DFT results

| formula | space group | system | functional | remark | density of states within about 0.2 eV of the Fermi level [states/eV per atom] |
|---|---|---|---|---|---|
| Ge3Te4 | R-3m | sheet, 2 layers | rVV10 | doubtful | 0.711 |
| Nb-Mo compound Nb$_{2}$Mo | #139 | (001) facet, film thickness 14.6 Å | DFT (LDA) | - | 1.056 |